First-principles data

PBEsol predicts that Hf2SnC MAX phase [P63/mmc] has a fully quasi-harmonic average linear thermal expansivity at 300 K using the PBEsol functional of 7.5 ppm/K and a PBEsol share of the thermal expansion from γ > 0 modes offset by γ < 0 modes at 300 K of 0.00 %. In the lab, Hf2SnC (P63/mmc) shows a linear thermal expansion coefficient of 8.1 10⁻⁶/K (211 MAX phase, polycrystal, dilatometry).